Crystal & Symmetry & Theory & Longitudinal speed of sound in a polycrystal [km/s] & Transverse speed of sound in a polycrystal [km/s] & Elastic Debye temperature [K] \\
\hline
TaTiHfNb3Si4 & Pm & DFT-PBEsol & 6.570 & 3.901 & 513.6 \\
LaLuY2O6 & Pm & GAM & 4.895 & 2.051 & 282.1 \\
Cs2KRbAgAuP2 & P1 & DFT-PBEsol & 2.583 & 1.343 & 142.5 \\
Zr3TaN & Pm-3m & SevenNet-0 (machine-learned potential) & 5.088 & 2.477 & 311.8 \\